HgSTe4Zn4 (No. 160), (11-20) face, thickness t = 4.3 Å
functional: hybrid DFT (HSE06)
calculated lowest direct bandgap: 2.978 eV

Ni3Pd2 (No. 166), (10-11) face, thickness t = 6.8 Å
functional: DFT (r2SCAN)
average nearest-neighbor distance ⟨dNN⟩: 2.447 Å
separation of the film's two opposite outermost atomic planes: 5.600 Å
minimum nearest-neighbour distance: 2.383 Å

AlY2Zn2 (No. 127), (100) face, thickness t = 10.4 Å
functional: r²SCAN+rVV10
γ_surf: 1.45 J/m^2

Ag9Mg2Sr (No. 12)
functional: DFT (r2SCAN)
a-axis length: 9.697 Å
cell parameter along the b axis: 5.596 Å
length of lattice vector c: 9.556 Å

Se2Ta2Te (No. 6)
functional: PET-OMat-S (machine-learned potential)
V/N: 23.0 A^3/atom

BaSr3O8 (Immm)
functional: hybrid DFT (HSE06)
ρ: 4.981 g cm⁻³
average nearest-neighbor distance ⟨dNN⟩: 1.848 Å
a-axis length: 5.117 Å
cell parameter along the b axis: 6.748 Å
length of lattice vector c: 10.20 Å
average bond length from Ba to its 10 closest atoms: 2.695 Å

La2PPd6 (No. 166)
functional: r²SCAN+SOC
V/N: 18.5 A^3/atom

NbW2MoS8 (Imm2)
functional: rev-vdW-DF2
N(E) within ~0.4 eV of EF: 0.288 states/eV per atom

Cu15In4 (No. 123)
functional: PET-MAD-S 1.6 (machine-learned potential)
enthalpy of formation: 0.08 eV per atom

Al5Co4Pt (No. 123)
functional: r²SCAN+rVV10
N(E) within ~0.4 eV of EF: 0.365 states/eV per atom

CaYPt2 (P4/mmm), neutral Pt-on-Ca antisite, 32-atom cell
functional: BEEF-vdW
N(E) within ~0.4 eV of EF: 0.391 states/eV per atom

ReS8VW2 (No. 44)
functional: rVV10
V/N: 18.2 A^3/atom

Hf8FeCoZn2 (I4/mmm)
functional: r²SCAN+rVV10
remark: doubtful: the cells may be in different spin or electronic states, so their differences needn't come from the stated change
energy relative to the composition-weighted average of Hf4FeZn and Hf4CoZn in their P4/mmm forms: -8.456 meV atom⁻¹

GeN2Sc3 (No. 194), V(Sc)^0 (6-fold site), 36-atom supercell
functional: DFT-PBEsol
N(E) within ~0.4 eV of EF: 0.187 states/eV per atom

L10 AlTi, As(Al), doped with 12.5% arsenic
functional: SCAN
N(E) within ~0.4 eV of EF: 0.682 states/eV per atom

ClLuO3Se (No. 62), (010) face, thickness t = 6.8 Å
functional: hybrid DFT (HSE06)
calculated bandgap: 6.22 eV

Ag6Al (No. 148), (0001) face, thickness t = 9.3 Å
functional: hybrid DFT (HSE06)
workfunction: 4.49 eV

InSSb3SeTe4 (No. 6)
functional: r²SCAN+rVV10
remark: doubtful: it includes the strain energy of another functional's geometry
energy relative to the composition-weighted average of InSb3S2Te4 and InSb3Se2Te4 in their Pm forms: 1.307 meV atom⁻¹

CdSeTe2Zn2 (No. 119)
functional: PET-OMat-S (machine-learned potential)
c44: 29.21 GPa
isotropic Poisson ratio (VRH): 0.286
longitudinal sound velocity vl (polycrystalline): 3.631 km s⁻¹
polycrystalline transverse sound velocity: 1.988 km s⁻¹
Debye characteristic temperature from elastic data: 213.4 K

CaLa2Ru (C2/m), (100) surface, 18.8 Å film
functional: DFT (r2SCAN)
average nearest-neighbor distance ⟨dNN⟩: 2.885 Å
separation of the film's two opposite outermost atomic planes: 16.97 Å
minimum nearest-neighbour distance: 2.627 Å

BGe2Mn6 (No. 189), V(Mn)^0 (14-fold site), 27-atom supercell, elemental reference states
functional: MACE-MPA-0 (machine-learned potential)
E_f: 1.83 eV

I2Sr (No. 166), 2D form, number of layers: 2
functional: mBEEF
hole effective mass (harmonic mean over directions): 4.505 m_e

CuMg2Y2 (No. 15), Cu(Y)^0, 30-atom supercell, elemental reference states
functional: DFT (LDA)
remark: doubtful: it includes the strain energy of another functional's geometry
E_f: 1.34 eV

CaGe2O5 (No. 2), Re(Ca), site fraction 1/4
functional: DFT (r2SCAN)
a-axis length: 5.387 Å
cell parameter along the b axis: 5.537 Å
length of lattice vector c: 6.949 Å
mean dopant–neighbour distance over the 8 closest atoms: 2.495 Å
volumetric strain based on volume per atom: -0.423 %